diamond cubic Si in Fd-3m, Pt on Si's site next to interstitial H, charge 0, spin 1/2, about Cs symmetry, nucleus: Si with 4 Si at 2.35 to 2.36 Å, 5.94 Å from the atom with the most spin, mean of 2 alike by HSE06 (remark: the isotropic part lacks core polarization) → Fermi-contact hyperfine coupling a for silicon-29 -20.7 MHz, ²⁹Si anisotropic HFCC A_aniso (A∥ = A_iso + 2A_aniso) -4.39 MHz
beta-Si₃N₄, As substitutional on Si, charge 0, spin 1/2, about Cs symmetry, nucleus: Si with 4 N at 1.73 Å, 3.13 Å from the atom with the most spin by PBEsol on HSE06 geometries (remark: this charge is never the stable one; the isotropic part lacks core polarization) → Fermi-contact hyperfine coupling a for silicon-29 -18.1 MHz, ²⁹Si anisotropic HFCC A_aniso (A∥ = A_iso + 2A_aniso) -1.38 MHz
4H-SiC, Zn substitutional on Si, 4H polytype, charge 0, spin 1, on the hexagonal site of Si, about Cs symmetry, nucleus: Si with 4 C at 1.85 to 1.89 Å, 1.85 Å from the atom with the most spin, mean of 2 alike by r2SCAN on HSE06 geometries (remark: the isotropic part lacks core polarization) → Fermi-contact hyperfine coupling a for silicon-29 9.53 MHz, ²⁹Si anisotropic HFCC A_aniso (A∥ = A_iso + 2A_aniso) -0.40 MHz
zinc-blende SiGe in F-43m, B on Si's site next to a vacancy of Si, an ordered alloy, charge -1, spin 1, about Cs symmetry, nucleus: Si with 4 Ge at 2.40 to 2.43 Å, 5.74 Å from the atom with the most spin, mean of 2 alike by r2SCAN on HSE06 geometries (remark: the isotropic part lacks core polarization) → Fermi-contact hyperfine coupling a for silicon-29 -15.5 MHz, ²⁹Si anisotropic HFCC A_aniso (A∥ = A_iso + 2A_aniso) -3.13 MHz
Si2N2O in Cmc21, O on N's site next to a vacancy of N, charge -1, spin 1/2, about C1 symmetry, nucleus: Si with 1 O at 1.68 Å, 2 N at 1.76 to 1.80 Å and 1 Si at 2.36 Å, 2.36 Å from the atom with the most spin by r2SCAN on HSE06 geometries (remark: the isotropic part lacks core polarization) → Fermi-contact hyperfine coupling a for silicon-29 -142 MHz, ²⁹Si anisotropic HFCC A_aniso (A∥ = A_iso + 2A_aniso) -18.0 MHz
alpha-quartz SiO2 in P3221, Al on Si's site next to interstitial F, charge -1, spin 1/2, about C1 symmetry, nucleus: Si with 4 O at 1.63 to 1.70 Å and 1 F at 1.75 Å, 1.7 Å from the atom with the most spin by HSE06 (remark: the isotropic part lacks core polarization) → Fermi-contact hyperfine coupling a for silicon-29 29.2 MHz, ²⁹Si anisotropic HFCC A_aniso (A∥ = A_iso + 2A_aniso) -1.24 MHz